Simulation summary

monoclinic GeSiTi [C2/m] | HSE06 | density of states within about 0.2 eV of the Fermi level: 0.362 states/eV per atom
tetragonal Fe7N2Zn [I4/mmm] | HSE06 | density of states within about 0.2 eV of the Fermi level: 0.223 states/eV per atom | spin polarisation near the Fermi level: -44.78 % | largest spin moment on one atom: 3.132 μB